Simulation summary

According to PBE+D3(BJ), a neutral In vacancy (site 1 of 2) in InTe [R3m] (under +1.2% of biaxial strain in the (0001) plane, 28-atom cell, In-rich) (remark: doubtful) has an E_form of 1.65 eV.
According to DFT (PBEsol), a neutral silicon monovacancy (14-fold site) in TiTaSi4 [F222] (36-atom supercell, elemental reference states) has an E_form of 2.51 eV.
According to Tersoff (force field), a neutral vacancy (site 2 of 2) in 4H-Ge (32-atom supercell, elemental reference states) has an E_form of 3.62 eV.
At the PET-OMat-S+D3(BJ) (machine-learned potential) level, a neutral antimony monovacancy in Sb2Te3 [R-3m] (supercell of 35 atoms, under antimony-rich conditions) shows an E_form of 1.16 eV.
According to SevenNet-0 (machine-learned potential), the neutral helium interstitial in MgO (supercell of 32 atoms, under oxygen-rich conditions) (remark: doubtful: it includes the strain energy of another functional's geometry) has an E_form of 0.94 eV.
At the DFT (r2SCAN) level, the neutral oxygen interstitial in Ga3Al2PAs4 [Cm] (30-atom supercell, elemental reference states) shows an E_form of -2.34 eV.
At the DFT (LDA) level, neutral antisite tungsten on the barium sublattice in Ba2SrWO6 [R-3] (30-atom supercell, elemental reference states) (remark: doubtful: it includes the strain energy of another functional's geometry) shows an E_form of 7.20 eV.
At the r2SCAN+D3(BJ) level, a neutral silicon monovacancy in ScYSi2O7 [C2] (33-atom supercell, elemental reference states) (remark: doubtful: it includes the strain energy of another functional's geometry) shows an E_form of 15.91 eV.
According to DFT (PBEsol), a neutral silicon monovacancy (site 7 of 7) in ordered Sn0.1Ge0.2Si0.7 [Cm] (30-atom supercell, elemental reference states) (remark: doubtful: it includes the strain energy of another functional's geometry) has an E_form of 2.64 eV.
At the DFT (PBEsol) level, a neutral Al vacancy in In2GaAlSb4 [Pm] (32-atom cell, from the pure elements) (remark: doubtful) shows an E_form of 1.60 eV.
According to DFT (PBEsol), a neutral magnesium monovacancy (next to 3 Se and 1 Te) in Mg6S2Se3Te [P3m1] (48-atom supercell, elemental reference states) has an E_form of 4.33 eV.
At the MS2 level, a neutral molybdenum monovacancy in alpha-MoTe2 (supercell of 24 atoms, under tellurium-rich conditions) (remark: doubtful: it includes the strain energy of another functional's geometry) shows an E_form of 2.38 eV.
According to SCAN, a neutral lead monovacancy (site 2 of 3) in ordered PbS0.6Se0.4 [C2/m] (30-atom supercell, elemental reference states) (remark: doubtful: it includes the strain energy of another functional's geometry) has an E_form of 2.47 eV.
At the DFT (r2SCAN) level, a neutral zirconium monovacancy (4-fold site) in Zr3GeO8 [I-42m] (24-atom supercell, elemental reference states) shows an E_form of 17.11 eV.
At the DFT (PBE) level, a neutral lanthanum interstitial in ThCr2Si2-type LaPd2As2 (25-atom supercell, elemental reference states) shows an E_form of 2.70 eV.
At the SevenNet-0 (machine-learned potential) level, a neutral silicon monovacancy (site 6 of 9) in ordered Ge0.1Si0.9 [R3m] (supercell of 40 atoms, under silicon-rich conditions) shows an E_form of 2.29 eV.